{"compound": "PbZn5S3Se3", "space_group": "Cm", "method": "GGA-PBEsol", "hole effective mass (harmonic mean over directions) [m₀]": 0.640}